Relaxed structures from a DFT study of N on O's site next to W on In's site in In2O3 (Ia-3)

They can include metastable forms, forms that only their symmetry keeps from distorting, and reference structures, such as a clean host or a free molecule. Many lattices were held, and may come from another functional. Learned potentials proposed many of the starting structures, and made any amorphous part.

A supercell with the defect (31 In, 1 N, 47 O and 1 W atoms, charge +2), relaxed in r2SCAN:
80
Lattice="0 10.157 0 0 0 -10.157 -10.157 0 0" pbc="T T T"
In -2.537 2.2 -10.153
In -7.621 2.879 -10.156
In -5.067 5.065 -10.151
In -2.54 7.294 -10.156
In -10.144 0.031 -10.106
O -8.645 6.572 -9.258
O -6.512 1.292 -9.182
O -3.651 3.742 -9.181
O -1.409 8.838 -9.197
O -6.258 8.502 -8.988
O -0.968 1.451 -8.804
O -9.184 3.719 -8.809
O -4.105 6.521 -8.813
O -8.781 9.156 -8.779
O -3.757 0.951 -8.741
O -6.424 4.098 -8.733
O -1.304 6.068 -8.741
In -5.07 2.538 -7.947
In -0.024 7.653 -7.938
In -7.333 0.024 -7.61
In -2.203 0.017 -7.604
In -7.936 5.042 -7.572
In -2.874 5.082 -7.614
In -0.013 2.558 -7.261
In -5.076 7.578 -7.261
O -8.847 0.966 -6.493
O -1.341 4.121 -6.509
O -6.415 6.038 -6.476
O -9.168 6.499 -6.476
O -3.759 9.17 -6.541
O -6.066 1.42 -6.431
O -4.112 3.655 -6.414
O -0.974 8.747 -6.395
O -6.512 8.811 -6.138
O -1.434 1.343 -6.039
O -8.736 3.728 -6.037
O -3.65 6.413 -6.037
In -5.064 0.013 -5.112
In -7.616 2.196 -5.076
In -2.541 2.89 -5.077
In -5.068 5.076 -5.062
In -0.01 5.075 -5.091
In -7.616 7.284 -5.082
In -2.538 7.957 -5.076
In -0.016 0.015 -5.049
O -3.648 1.341 -4.118
O -6.504 3.738 -4.111
O -1.424 6.415 -4.114
O -8.718 8.818 -4.038
O -4.106 8.75 -3.755
O -6.391 0.959 -3.662
O -9.175 1.424 -3.725
O -0.969 3.654 -3.74
O -8.814 6.036 -3.69
O -6.058 6.515 -3.692
O -3.74 4.12 -3.645
O -1.315 9.17 -3.612
In -5.068 2.553 -2.894
In -10.143 7.578 -2.897
In -7.922 0.037 -2.554
In -2.872 0.016 -2.551
In -7.297 5.053 -2.559
In -2.203 5.082 -2.546
In -0.016 2.533 -2.203
In -5.047 7.64 -2.218
O -1.316 0.938 -1.405
O -4.095 1.446 -1.355
O -8.828 4.097 -1.412
O -3.76 6.064 -1.416
O -6.055 3.669 -1.339
O -0.96 6.525 -1.338
O -6.48 9.193 -1.345
O -8.954 8.491 -1.196
O -8.729 1.293 -0.966
O -1.44 3.738 -0.978
O -3.693 8.832 -0.96
N -6.662 6.511 -0.863
In -5.076 0.055 -0.04
In -0.031 5.062 -0.012
W -7.563 7.836 -0.047

A supercell with the defect (31 In, 1 N, 47 O and 1 W atoms, charge +2), relaxed in HSE06:
80
Lattice="0 10.157 0 0 0 -10.157 -10.157 0 0" pbc="T T T"
In -2.538 2.205 -10.153
In -7.62 2.879 -10.156
In -2.54 7.298 -10.155
In -10.144 0.041 -10.099
In -5.062 5.063 -10.145
O -8.641 6.585 -9.259
O -6.513 1.29 -9.175
O -3.65 3.743 -9.172
O -1.41 8.841 -9.191
O -6.272 8.496 -8.992
O -0.976 1.457 -8.803
O -9.176 3.729 -8.811
O -4.099 6.522 -8.809
O -8.791 9.164 -8.777
O -3.76 0.956 -8.746
O -6.421 4.092 -8.73
O -1.301 6.073 -8.745
In -5.07 2.536 -7.942
In -0.023 7.657 -7.938
In -7.339 0.024 -7.607
In -2.209 0.017 -7.606
In -7.931 5.04 -7.567
In -2.87 5.082 -7.612
In -0.014 2.559 -7.263
In -5.076 7.574 -7.257
O -8.848 0.974 -6.49
O -1.34 4.115 -6.51
O -6.413 6.04 -6.467
O -9.163 6.496 -6.481
O -3.763 9.165 -6.542
O -6.072 1.417 -6.429
O -4.105 3.654 -6.412
O -0.982 8.747 -6.396
O -6.512 8.81 -6.141
O -1.436 1.34 -6.046
O -8.738 3.727 -6.043
O -3.649 6.41 -6.04
In -5.062 0.014 -5.111
In -0.019 0.014 -5.05
In -7.617 2.197 -5.075
In -2.541 2.885 -5.077
In -5.066 5.073 -5.058
In -0.012 5.073 -5.094
In -7.616 7.283 -5.082
In -2.537 7.954 -5.076
O -3.647 1.339 -4.11
O -6.504 3.737 -4.103
O -1.423 6.411 -4.11
O -8.719 8.816 -4.037
O -4.097 8.751 -3.757
O -6.39 0.966 -3.663
O -9.171 1.42 -3.726
O -0.976 3.652 -3.742
O -8.815 6.038 -3.698
O -6.062 6.514 -3.687
O -3.742 4.114 -3.644
O -1.311 9.163 -3.611
In -5.068 2.554 -2.89
In -10.142 7.573 -2.899
In -7.917 0.035 -2.557
In -7.301 5.054 -2.561
In -2.866 0.016 -2.55
In -2.207 5.082 -2.547
In -0.016 2.532 -2.207
In -5.043 7.643 -2.221
O -1.314 0.944 -1.401
O -4.089 1.45 -1.354
O -8.831 4.091 -1.412
O -3.764 6.07 -1.411
O -6.061 3.677 -1.336
O -0.967 6.524 -1.341
O -6.474 9.192 -1.347
O -8.939 8.484 -1.198
O -8.728 1.291 -0.973
O -1.442 3.739 -0.986
O -3.694 8.835 -0.968
N -6.667 6.516 -0.86
W -7.561 7.829 -0.05
In -5.077 0.062 -0.047
In -0.036 5.06 -0.016

A supercell with the defect (31 In, 1 N, 47 O and 1 W atoms, charge +2), relaxed in PBEsol:
80
Lattice="0 10.157 0 0 0 -10.157 -10.157 0 0" pbc="T T T"
In -2.538 2.201 -10.153
In -5.072 5.069 -10.152
In -10.142 0.033 -10.103
O -8.644 6.569 -9.259
O -6.512 1.292 -9.178
O -3.655 3.743 -9.18
O -1.405 8.837 -9.195
O -6.257 8.501 -8.992
O -0.972 1.449 -8.803
O -9.181 3.718 -8.809
O -4.102 6.521 -8.811
O -8.774 9.148 -8.784
O -3.758 0.954 -8.744
O -6.425 4.095 -8.734
O -1.305 6.069 -8.745
In -5.07 2.539 -7.948
In -0.024 7.652 -7.939
In -7.333 0.025 -7.608
In -2.203 0.017 -7.605
In -7.937 5.041 -7.572
In -2.875 5.082 -7.615
In -0.015 2.558 -7.26
In -5.075 7.578 -7.26
O -8.847 0.97 -6.49
O -1.343 4.119 -6.508
O -6.415 6.04 -6.472
O -9.167 6.496 -6.478
O -3.759 9.168 -6.539
O -6.069 1.418 -6.432
O -4.11 3.659 -6.415
O -0.978 8.75 -6.397
O -6.509 8.811 -6.14
O -1.433 1.343 -6.041
O -8.739 3.727 -6.039
O -3.65 6.413 -6.039
In -5.063 0.013 -5.112
In -7.616 2.198 -5.075
In -2.542 2.891 -5.077
In -5.067 5.078 -5.059
In -0.011 5.075 -5.091
In -7.616 7.283 -5.082
In -2.538 7.958 -5.074
In -0.018 0.014 -5.048
O -3.649 1.342 -4.115
O -6.504 3.741 -4.105
O -1.422 6.415 -4.112
O -8.72 8.818 -4.037
O -4.103 8.753 -3.753
O -6.392 0.964 -3.668
O -9.173 1.423 -3.725
O -0.973 3.656 -3.739
O -8.811 6.037 -3.695
O -6.059 6.517 -3.692
O -3.739 4.118 -3.646
O -1.314 9.166 -3.612
In -5.069 2.554 -2.894
In -10.14 7.576 -2.899
In -7.921 0.038 -2.556
In -7.294 5.06 -2.551
In -2.872 0.016 -2.55
In -2.202 5.083 -2.546
In -0.017 2.532 -2.202
In -5.05 7.641 -2.214
O -1.316 0.939 -1.401
O -4.091 1.446 -1.357
O -8.829 4.094 -1.41
O -3.757 6.068 -1.413
O -6.058 3.666 -1.338
O -0.96 6.524 -1.339
O -6.482 9.191 -1.347
O -8.952 8.488 -1.194
O -8.731 1.293 -0.97
O -1.441 3.737 -0.982
O -3.696 8.832 -0.961
N -6.656 6.503 -0.866
In -5.079 0.059 -0.044
In -7.621 2.879 0.001
In -0.031 5.06 -0.012
In -2.539 7.294 0
W -7.564 7.837 -0.046

A supercell with the defect (31 In, 1 N, 47 O and 1 W atoms, charge +2), relaxed in RPBE:
80
Lattice="0 10.157 0 0 0 -10.157 -10.157 0 0" pbc="T T T"
In -2.537 2.195 -10.152
In -7.622 2.878 -10.156
In -5.069 5.067 -10.156
In -10.139 0.023 -10.112
O -8.635 6.553 -9.252
O -6.524 1.287 -9.183
O -3.642 3.747 -9.185
O -1.416 8.841 -9.199
O -6.242 8.494 -8.993
O -0.962 1.455 -8.811
O -9.184 3.705 -8.813
O -4.107 6.53 -8.821
O -8.774 9.143 -8.776
O -3.763 0.948 -8.731
O -6.418 4.102 -8.727
O -1.299 6.065 -8.731
In -5.07 2.541 -7.95
In -0.025 7.653 -7.936
In -7.331 0.025 -7.608
In -2.199 0.019 -7.605
In -7.939 5.044 -7.575
In -2.877 5.083 -7.616
In -0.013 2.557 -7.26
In -5.075 7.582 -7.263
O -3.764 9.173 -6.553
O -8.854 0.962 -6.501
O -1.337 4.124 -6.519
O -6.41 6.038 -6.486
O -9.17 6.507 -6.468
O -6.066 1.43 -6.428
O -4.115 3.65 -6.409
O -0.972 8.742 -6.388
O -6.518 8.817 -6.133
O -1.443 1.34 -6.036
O -8.729 3.733 -6.035
O -3.64 6.41 -6.037
In -5.062 0.015 -5.115
In -7.615 2.196 -5.076
In -2.542 2.897 -5.078
In -5.067 5.082 -5.06
In -0.011 5.077 -5.091
In -7.616 7.284 -5.083
In -2.539 7.961 -5.074
In -0.019 0.016 -5.045
O -3.638 1.338 -4.12
O -6.513 3.745 -4.113
O -1.433 6.412 -4.115
O -8.71 8.824 -4.044
O -4.109 8.744 -3.759
O -6.383 0.957 -3.656
O -9.176 1.436 -3.729
O -0.967 3.647 -3.744
O -8.817 6.034 -3.682
O -6.057 6.527 -3.699
O -3.745 4.124 -3.635
O -1.309 9.171 -3.597
In -5.068 2.553 -2.896
In -10.141 7.58 -2.898
In -7.923 0.038 -2.557
In -7.293 5.057 -2.554
In -2.875 0.017 -2.548
In -2.201 5.085 -2.545
In -0.019 2.534 -2.199
In -5.052 7.643 -2.214
O -1.309 0.931 -1.412
O -8.835 4.1 -1.419
O -3.765 6.064 -1.426
O -6.479 9.187 -1.355
O -4.098 1.454 -1.348
O -6.055 3.654 -1.335
O -0.957 6.535 -1.331
O -8.965 8.48 -1.191
O -8.719 1.287 -0.966
O -1.453 3.742 -0.977
O -3.685 8.837 -0.956
N -6.665 6.493 -0.868
In -5.079 0.052 -0.035
In -0.032 5.06 -0.009
In -2.54 7.293 0
W -7.562 7.83 -0.046
